Calculated properties

Cu adatom (single) on Cu(111), top layer Cu_3Cr in composition; DFT (PBEsol) (remark: the added element's arrangement is assumed); adatom–Cu bond length (shortest) at the most stable site: 2.35 Å; height above the topmost atom of the clean surface at the most stable adsorption site: 1.62 Å; Bader charge at the most stable site: -0.01 e; absolute Hirshfeld spin moment of the adatom at its most stable site: 0.05 μ_B